Q: What does DFT-r2SCAN give for YScN2 in No. 12?
A: The formation energy per atom is -2.1 eV/atom.

Q: What does SCAN+rVV10 give for Na4NiTeO6 in No. 2?
A: The highest spin moment of any atom is 1.659 μ_B.